| formula | theory | remark | log10 k_des(200 °C) in s⁻¹ | log10 k_des(300 °C) in s⁻¹ | log10 k_des(400 °C) in s⁻¹ |
|---|---|---|---|---|---|
| CH3C(CH2)CH3 on the (110) surface of molybdenum | detailed balance with unit sticking on optB88-vdW//rev-vdW-DF2 | the same calculation in rev-vdW-DF2 missed its lab check on binding energies | 1.4 | 4.2 | 6.2 |